First-principles data

When a two-dimensional structure of Ti2Mo3S10 in Cm, No. 8 (1 layer) is calculated with HSE06+D3(BJ) (remark: doubtful: the gap is so narrow that the bands may be crossed or inverted), the computed lowest direct band-gap energy E_dir is 0.097 eV. We ran HSEsol on Cs2BeO2 in C2/m, No. 12 and found that its computed lowest direct band-gap energy E_dir is 3.730 eV. We ran DFT (LDA) on Cs2MgBr4 in I4/mmm, No. 139 and found that its computed lowest direct band-gap energy E_dir is 4.019 eV. When TiSn3S2Se6 in Cm, No. 8 is calculated with HSE06+D3, the computed lowest direct band-gap energy E_dir is 1.389 eV. When Cs3AuGe4 (001) in Pmmn, No. 59 (12.2 Å film) is calculated with DFT-HSE06, the computed lowest direct band-gap energy E_dir is 0.881 eV. When the (010) surface of Cd2HgTe3 in Cc (20.7 Å film) is calculated with DFT-PBEsol, the computed lowest direct band-gap energy E_dir is 0.646 eV. When a (001)-cut slab of LiCaAs (about 8 Å thick) is calculated with DFT-PBEsol, the computed lowest direct band-gap energy E_dir is 0.766 eV. When SrAg2S2 in P-3m1, No. 164 is calculated with DFT (LDA), the computed lowest direct band-gap energy E_dir is 0.571 eV. We ran N12 on CsCuAs (010) in C2/m, No. 12 (4.1 Å film) and found that its computed lowest direct band-gap energy E_dir is 0.237 eV. We ran DFT-HSE06 on KIrS2 in R3m, No. 160 and found that its computed lowest direct band-gap energy E_dir is 2.418 eV. When Pb2SnS3 (010) in Pmmn, No. 59 (6.2 Å film) is calculated with DFT-HSE06, the computed lowest direct band-gap energy E_dir is 1.376 eV. When Pb2Sn2S3Se (110) in P4mm, No. 99 (5.9 Å film) is calculated with HISS+SOC, the computed lowest direct band-gap energy E_dir is 2.019 eV. We ran HSEsol+SOC on a (10-11) film of ZrGe2O6 (about 12 Å thick (on the ordered crystal's own axes), with S for the outermost O) and found that its computed lowest direct band-gap energy E_dir is 3.832 eV. When K4MgCdSn2 (11-20) in P-6m2, No. 187 (10.4 Å film) is calculated with HSE12s, the computed lowest direct band-gap energy E_dir is 0.387 eV. When AgCd2AlO4 in I-42m, No. 121 is calculated with r2SCAN+rVV10, the computed lowest direct band-gap energy E_dir is 0.626 eV. When WTiSiC3 (11-20) in P3m1, No. 156 (6.3 Å film) is calculated with DFT-HSE06 (remark: doubtful), the computed lowest direct band-gap energy E_dir is 0.336 eV. When In2SnMoO8 in Cmmm, No. 65 is calculated with WC, the computed lowest direct band-gap energy E_dir is 0.864 eV. When tetragonal SrWO4 is calculated with HISS, the computed lowest direct band-gap energy E_dir is 6.968 eV. When a (010)-cut slab of Ba3In2Bi4 (about 7 Å thick (on the ordered crystal's own axes), with Ga for the outermost In) is calculated with DFT-r2SCAN, the computed lowest direct band-gap energy E_dir is 0.412 eV. When SnGe4S2Te3 in R3m, No. 160 is calculated with DFT-PBEsol, the computed lowest direct band-gap energy E_dir is 0.344 eV. When Sc4GeTe4 (110) in C2/m, No. 12 (3.8 Å film) is calculated with DFT-HSE06, the computed lowest direct band-gap energy E_dir is 1.036 eV. When Sr4BiTe2Br (100) in I4/mmm, No. 139 (9.9 Å film) is calculated with HISS+SOC, the computed lowest direct band-gap energy E_dir is 1.431 eV. When PbCd3Se2Te2 (010) in Amm2, No. 38 (15.1 Å film) is calculated with DFT-r2SCAN, the computed lowest direct band-gap energy E_dir is 1.909 eV. When the (11-20) surface of KHS in R3m (12.3 Å film) is calculated with mBEEF, the computed lowest direct band-gap energy E_dir is 3.714 eV.